MACE-MPA-0 (machine-learned potential) run on NiPd7B4 [Cm] (remark: doubtful: the cell and its end members may not have kept one structure) finished: ΔE_mix vs. Pnnm Pd2B and Pnnm Ni2B = 36.16 meV/atom
rSCAN run on Ni5Pd3B4 [Cm] (remark: doubtful: it includes the strain energy of another functional's geometry) finished: ΔE_mix vs. Pnnm Pd2B and Pnnm Ni2B = 88.53 meV/atom